First-principles data

Calculations on the SiSn(010) surface (Imm2) (d_slab = 4.2 Å, hydrogen termination) with PBE+D3 yield a conduction band minimum below the vacuum level of 3.6 eV.
With r2SCAN, we obtain for In2AlAs3 (I-4m2) an a of 4.209 Å and a c-axis lattice parameter of 17.92 Å.